Calculated properties

triclinic ordered In0.5Al0.25Ga0.25Se (P1); DFT-LDA (remark: doubtful: it includes the strain energy of another functional's geometry); energy of mixing ΔE_mix (reference states: InAlSe2 and InGaSe2, both in space group P-1): 1.130 meV per atom